{"compound": "cleavage of hydrogen from surface-bound HCHO, with HCO and H both staying adsorbed, on Mo₃Si(110) terminated by silicon", "method": "optB88-vdW//rev-vdW-DF2", "remark": "not checked against measurements", "reaction energy (each species adsorbed separately) [eV]": 0.45}